Calculated properties

At the DFT (PBEsol) level, a neutral missing Ti atom (V(Ti)) (site 3 of 4) in AlCu3Ti4 (#99) (32-atom cell) shows a density of states N(E) averaged over approximately EF ± 0.4 eV of 0.677 states/eV per atom. According to r²SCAN+D3(BJ)-ATM, the ZnCdMg2O4(100) surface (#121) (9.4 Å film) has an IP of 6.25 eV. According to DFT-LDA, Cs substituting for Ba in scheelite-type BaWO4 (I41/a) (1 in 4) has a net spin magnetization integrated over the cell of 0.998 μB and a largest on-site spin moment of 0.091 μB. At the vdW-DF-cx level, neutral interstitial B (B(i)) in AuLaCaGe (#216) (32-atom cell) shows a density of states N(E) averaged over approximately EF ± 0.4 eV of 0.411 states/eV per atom. At the HSEsol level, the CuNb2CS2(11-20) surface (#156) (5.0 Å film) shows a work function of 4.90 eV. According to r2SCAN meta-GGA, the (110) surface of Ta5WRu4 (P4/mmm) (4.5 Å film) has a surface energy γ of 2.41 J/m^2. According to HSEsol, the (100) surface of Ti2Ge (P4/nmm) (11.0 Å film) has a computed bandgap energy of 0.00 eV. According to r²SCAN+rVV10, CoRhSrSi2 (#119) has a density of states N(E) averaged over approximately EF ± 0.4 eV of 0.385 states/eV per atom. According to HSE06+D3(BJ), ordered GaSe0.5S0.5 (#10) has a computed smallest direct gap of 2.063 eV and a directionally averaged hole effective mass (harmonic mean) of 0.382 m₀. At the DFT (PBEsol) level, the (100) surface of Ti2NiZn5 (I4/mmm) (9.6 Å film) shows a density of states N(E) averaged over approximately EF ± 0.2 eV of 0.627 states/eV per atom, a DOS spin polarization near EF of -4.45 % and a largest on-site spin moment of 0.912 μB. At the r2SCAN meta-GGA level, the (0001) surface of Ta2W2Mo (R-3m) (13.7 Å film) shows a mean distance to the closest neighbouring atom of 2.673 Å, a vertical distance between the film's topmost and bottommost nuclei of 12.51 Å and a shortest interatomic distance d_min of 2.581 Å. At the HSE06 hybrid DFT level, P substituting for Ge (next to 2 Ge and 2 Si) in Sn2SiGe3 (Pmm2) (1 in 12) shows a density of states N(E) averaged over approximately EF ± 0.4 eV of 0.151 states/eV per atom.